SrAl, (10-10) film, about 12 Å thick, with In for the outermost Al by PBEsol → mean nearest-neighbour (NN) spacing 2.981 Å, out-of-plane distance between the outermost atoms 10.89 Å, substituent–host nearest-neighbor distance in the film 2.665 Å
CaIrB [C2/m] by r2SCAN → volume per atom 18 Å3/atom
(110)-oriented AgBi3O4Br2 surface [Amm2], film 3.9 angstroms in thickness by vdW-DF2 → calculated lowest direct bandgap 2.277 eV
La2H5 [I41/amd], neutral H self-interstitial (H_i), 28-atom host supercell, H-rich regime by PBEsol → defect formation enthalpy ΔHf -0.5 eV
Ca5PdAg4 [P4/mmm] by r2SCAN → lattice parameter along the a axis 3.639 Å, lattice parameter c 18.30 Å, density 5.057 g cm⁻³, mean nearest-neighbour (NN) spacing 3.145 Å, shortest interatomic contact 3.070 Å
Ti2TaSb [P42/mmc], neutral Sb vacancy (V_Sb), simulation box of 32 atoms by mTASK → DOS near EF (about ±0.4 eV) 1.147 states/eV per atom
(001)-oriented Cs2HgF4 surface [I4/mmm], film 14.2 angstroms in thickness by HSE06 → electron affinity 2.2 eV
Pb5CdSe3Te3 [P1], neutral antisite Cd on the Te sublattice (Cd_Te) (next to 6 Pb), simulation box of 24 atoms by PBEsol → calculated widest band gap in the vicinity of the Fermi level 0.423 eV, calculated E_gap (HOMO-LUMO) 0.000 eV
(001)-oriented LaAsP surface [P21/c], film 10.1 angstroms in thickness by PBEsol → surface energy 1.1 J/m^2
Ga5AlP5Sb [Pmm2], neutral P vacancy (site 4 of 5), 24-atom cell by r2SCAN+D4 → calculated E_gap (HOMO-LUMO) 0.000 eV
Ca4Ag16BiSb3 [P-43m] by PET-MAD-S 1.6 (machine-learned potential) → bulk modulus B 66 GPa
(100)-oriented orthorhombic perovskite SrNbO3 surface, film 11.3 angstroms in thickness by r2SCAN+rVV10 → DOS near EF (about ±0.2 eV) 0.407 states/eV per atom
ordered Ba0.5Sr0.5Ca2PSb [I4mm] by SevenNet-l3i5 (machine-learned potential) → polycrystalline shear wave velocity 1.789 km s⁻¹, Debye temperature (elastic) 177.6 K
WRh [P4/mmm], (110) surface, 5.8 Å film by SevenNet-l3i5 (machine-learned potential) → surface energy 2.8 J/m^2
Ba3SrZn3F14 [P31m] by r2SCAN → alloy formation enthalpy from the P-62m parent compounds Sr4Zn3F14 and Ba4Zn3F14 -9.341 meV/atom
UPtIn [P-62m] by HSE06 → DOS near EF (about ±0.4 eV) 0.395 states/eV per atom, spin polarisation near the Fermi level 10.27 %, largest local magnetic moment (spin contribution) 2.019 μ_B